Simulation summary

Within HSE06 hybrid DFT, Si_Ga in Sc₂Cu₃Ga (space group R3̄m) (substitution level 1/4) is found to have an electronic DOS in a window of about ±0.4 eV centered on the Fermi energy of 0.476 states/eV per atom.
Within DFT (PBEsol), Cd₂Zn₄STe₅ (space group Cm) is found to have an E_f of -0.4 eV/atom.
A (110) film of Ca5PdAu4 (about 8 Å thick) was studied in HSEsol, where its vacuum work function equals 2.9 eV.
Ge₃As₂P (space group C2/m) was studied in rVV10, where its mean atomic volume equals 24 Å³ per atom.
Neutral Znᵢ in Pd₃ZnO₆ (space group Cmmm) (supercell size: 40 atoms, reference: pure elements) was studied in DFT (PBEsol), where its formation energy equals 1.3 eV.
Within r2SCAN+rVV10, stannite-type copper cobalt germanium sulfide (remark: not the ground state) is found to have a maximum local spin moment of 2.323 μB.
Au_Ti in orthorhombic barium titanate (substitution level 1/6) was studied in DFT (PBEsol), where its net spin magnetisation per cell equals 1 μB and its maximum local spin moment equals 0.349 μB.
ZrTaSi (space group I4/mmm) was studied in HSE06 hybrid DFT (remark: doubtful: it includes the strain energy of another functional's geometry), where its E_f equals -0.8 eV/atom.
Within DFT (PBEsol), a neutral W-on-Co antisite in Sr2CoWO6 (space group P21/c) (40-atom cell, from the pure elements) is found to have a formation energy of -1.4 eV.
Within HISS, Ca₂AgIn (space group Fm3̄m) is found to have an electronic DOS in a window of about ±0.2 eV centered on the Fermi energy of 0.489 states/eV per atom and an avg. Fermi velocity v_F of 7.979 10⁵ m/s.
Within DFT-LDA, Hg_Ga in Ni₃Zn₃Ga (space group R3̄m) (substitution level 1/4) (remark: doubtful: it includes the strain energy of another functional's geometry) is found to have a ΔE_sub of 1.0 eV.
Pd_Al in D0c Pt₃Al (with 12.5% palladium) was studied in GAM, where its electronic DOS in a window of about ±0.4 eV centered on the Fermi energy equals 0.842 states/eV per atom.
K₄ZnSb₂ (space group R3̄m) was studied in r2SCAN meta-GGA (remark: doubtful), where its hole effective mass (harmonic mean over directions) equals 1.747 m_0.
Sc₉ZrAl₂ (space group P4/mmm) was studied in rSCAN, where its electronic DOS in a window of about ±0.4 eV centered on the Fermi energy equals 1.250 states/eV per atom.
Within MS-PBEl, neutral V_Rb in rubidium copper trichloride (space group I4/mmm) (supercell size: 40 atoms, reference: pure elements) (remark: doubtful: it includes the strain energy of another functional's geometry) is found to have a formation energy of 4.3 eV.
The (100) surface of Sc₅SiSe₄ (space group I4/m) (8.6 Å slab) was studied in optB88-vdW, where its vacuum work function equals 3.4 eV.
Cu8Au (space group Immm) was studied in r2SCAN meta-GGA, where its E_f equals 0.0 eV/atom.
Within DFT (PBEsol), Al₈C₂S₃O₅ (space group P1) is found to have a mean atomic volume of 14 Å³ per atom.
Within HSE06 hybrid DFT, Ti₂NbSn (space group Fm3̄m) is found to have an electronic DOS in a window of about ±0.4 eV centered on the Fermi energy of 0.588 states/eV per atom.
A (0001) film of Ta2Nb5 (about 13 Å thick ({111} on the underlying cubic axes), with Ti for the outermost Ta) was studied in DFT (PBEsol), where its vacuum work function equals 3.6 eV.
Within DFT-LDA, the (11-20) surface of La2AgIn3 (space group P3m1) (9.8 Å film) (remark: doubtful: it includes the strain energy of another functional's geometry) is found to have a surface formation energy of 1.2 J/m^2.
The (110) surface of KVCl₆ (space group F4̄3m) (17.0 Å slab) was studied in HSE06 hybrid DFT, where its nearest-neighbor distance averaged over all atoms equals 2.370 Å, its vertical distance between the film's topmost and bottommost nuclei equals 17.55 Å and its smallest interatomic separation equals 2.170 Å.
Within r2SCAN meta-GGA, a (100) film of Pt2Pd3Zn2 (about 13 Å thick (on the ordered crystal's own axes)) is found to have an electronic DOS in a window of about ±0.2 eV centered on the Fermi energy of 0.739 states/eV per atom.
Within r2SCAN meta-GGA, Re substituting for Cu in PtCu3 (space group Pm-3m) (1 in 24) is found to have an electronic DOS in a window of about ±0.4 eV centered on the Fermi energy of 0.400 states/eV per atom.